{"formula": "LaSnSb", "sg": "Cmcm", "xc": "r²SCAN+rVV10", "N(EF) [per eV per atom]": 0.45}
{"formula": "La1 Ru2 Zn3", "sg": "P6/mmm", "xc": "r²SCAN", "N(EF) [per eV per atom]": 0.64}
{"formula": "Ge1 Hf1 Ru2", "sg": "Fm-3m", "xc": "r²SCAN", "N(EF) [per eV per atom]": 0.013}
{"formula": "Ba2Ca3Rh2", "sg": "C2/m", "xc": "r²SCAN", "N(EF) [per eV per atom]": 0.56}